crystal	symmetry	functional	result
BaO3	P-421m, #113	r²SCAN+rVV10	net spin moment 0.0 Bohr magnetons per atom
IrNaSeS	P3m1, #156	r²SCAN+rVV10	density ρ 7.14 g/cm³; energy above the lowest-energy combination of other phases 15 meV per atom; E_coh per atom 4.41 eV/atom